First-principles data

Compound	Space group	Case	Method	Remark	Result
solid Ga3(CH2SiMe3)6(N3)3 (CH2SiMe3 has SMILES C[Si](C)(C)[CH2-])	-	molecular solid, P-1, 2 f.u. per primitive cell	rev-vdW-DF2	-	Ga-N bond length (avg.) 2.089 Å; Ga-C bond length (avg.) 1.961 Å; nearest C–H distance between neighboring molecules 2.74 Å; min. intermol. H-H dist. 2.20 Å; nearest N–H distance between neighboring molecules 2.83 Å
the aqueous reaction SiH2(NH2)(SiH3) + H2O → SiH2(OH)(NH2) + SiH4	-	undissociated molecules at 1 mol/L in pure water, no explicit solvent	r2SCAN-D4/SMD//B3LYP-D4	checked against only a few measurements	reaction free energy at 25 °C -108.2 kJ/mol
amorphous Ga<sub>2</sub>O<sub>3</sub>	-	O atom (bonded to 3 Ga; 3.25 Å from the defect) at interstitial H (charge -1; as a hydroxyl; nearest metals Ga at 2.5 Å, Ga at 2.5 Å, Ga at 2.8 Å, Ga at 2.9 Å and Ga at 3.1 Å)	r2SCAN	not checked against measurements; a learned potential made the glass; metals trap two of the electrons; without the cell's charged background, about 0.2 eV higher per unit of positive charge; with the core hole its sign may differ	O 1s binding energy shift in the initial-state approximation, relative to the O mean in the pristine film -0.47 eV; O 1s BE shift (initial state only, same atom, defective minus pristine) -0.13 eV
MoCl<sub>5</sub> on the (111) face of fluorinated bixbyite In<sub>2</sub>O<sub>3</sub> with 3.4 bridging F/nm²	-	molecular adsorption, coverage 0.56 nm⁻²	rev-vdW-DF2//r2SCAN+rVV10	not checked against measurements; at best metastable, as a reacted form is lower in r2SCAN+rVV10; a bond of the surface opens	adsorption energy (negative if bound) -1.77 eV
Hf<sub>0.5</sub>Zr<sub>0.5</sub>O<sub>2</sub> + 18.8 at.% Cr (cation basis), orthorhombic Pbca, antipolar, with 4.69% of O sites empty to balance the dopant charge	-	no applied stress, one SQS realization with cell contents Hf<sub>13</sub>Zr<sub>13</sub>Cr<sub>6</sub>O<sub>61</sub>	LDA	not checked against measurements	calculated energy band gap (counting any defect levels) 0.3 eV
4H-SiC	P63mc	O on C's site next to Sc on Si's site, 4H polytype, charge +1, on the C site with 4 Si at 1.88 to 1.90 Å and the Si site with 4 C at 1.88 to 1.89 Å, atom: O with 3 Si at 1.92 to 1.93 Å and 1 Sc at 2.12 Å, part of the defect	r2SCAN	-	net Bader charge on O in the ground state -1.66 e
amorphous oxide with a metal composition of In:Ga:Zn = 3:2:1	-	O atom (bonded to 2 In and 2 Ga; to 1 In and 2 Ga without the defect; 2.62 Å from the defect) at an O vacancy holding two H (charge 0; as two H on metals; the missing O was bonded to 2 In and 2 Ga; nearest metals Ga at 1.6 Å, Ga at 1.9 Å, In at 2.9 Å, In at 3.4 Å and In at 3.5 Å)	r2SCAN	not checked against measurements; a learned potential made the glass; includes a lasting rearrangement of the glass; with the core hole its sign may differ	O 1s binding energy shift in the initial-state approximation, relative to the O mean in the pristine film 0.33 eV; O 1s BE shift (initial state only, same atom, defective minus pristine) 0.38 eV
N at the O site near the SiO<sub>2</sub>-on-Al<sub>0.25</sub>Ga<sub>0.75</sub>N polar-face interfaces	-	N-face (000-1) Al<sub>0.25</sub>Ga<sub>0.75</sub>N/a-SiO<sub>2</sub> interface 2, site 5.5 Å into the SiO<sub>2</sub>, bonded to 2 Si	r2SCAN	one site in one model; not converged with the cell's size; the same calculation in HSE06 missed its lab check	(+2/+1) charge transition level above the VBM of Al<sub>0.25</sub>Ga<sub>0.75</sub>N 0.74 eV
O vacancy in the vicinity of the a-SiO<sub>2</sub>/a-Al<sub>2</sub>O<sub>3</sub> interface	-	d<sub>int</sub> = 2.6 Å (in a-Al<sub>2</sub>O<sub>3</sub>, from interface #1)	r2SCAN	one site in one model; one charge is only metastable; the glass itself may hold the carrier; includes a wider rearrangement of the stack; the same calculation in HSE06 missed its lab check	(0/-1) charge transition level above the VBM of amorphous Al<sub>2</sub>O<sub>3</sub> 4.60 eV
a shorted capacitor of wurtzite Al0.67Sc0.33N (0001) between Mo(110) electrodes	-	8 cation planes thick, ordered alloy with zigzag chains of the rarer cation, bcc Mo strained to fit the film, abrupt single-domain model, with Sc in place of all the outermost cations at its top interface, polarized toward the top interface, planes counted from the interface that the polarization points away from	r2SCAN+rVV10	not checked against measurements	average cation Bader charge in cation layer 7 2.23 e; average cation Bader charge in cation layer 8 1.74 e
reactant complex of the gas-phase ligand exchange Cu(P(CH3)3)Cp + Al(CH3)3 → Cu(P(CH3)3)(CH3) + Al(CH3)2Cp	-	spin multiplicity 1	PBE0-D3(BJ)//ωB97X-D3(BJ)	not checked against measurements	ΔH_298 with respect to the isolated reactants -42.4 kJ/mol
amorphous InGaZnO4 (cooled at 270 K/ps)	-	O atom (neighbours Ga at 1.89 Å (which has 4 O), Ga at 1.97 Å (4 O), In at 2.16 Å (4 O); 2.27 Å from the defect) at an O vacancy (charge +2; the missing O was bonded to 2 In and 1 Ga; nearest metals Ga at 2.1 Å, In at 2.4 Å, In at 2.8 Å, Ga at 3.5 Å and In at 3.8 Å), 1 eV broadening, energy scale calibrated to ZnO's measured peak	LAK with a full core hole on r2SCAN geometries	such values missed their lab check; a learned potential made the glass; includes a lasting rearrangement of the glass	photon energy at which the O K-edge absorption cross section first reaches 0.25 Mb 531.83 eV; O K-edge XAS centroid (528–548 eV) 538.60 eV; photon energy of the 1st of 3 absorption maxima at the oxygen K edge 534.4 eV; E<sub>peak</sub> (O K-edge XAS, 2nd of 3 peaks) 540.6 eV; position of the 3rd of 3 oxygen K-edge X-ray absorption peaks 544.0 eV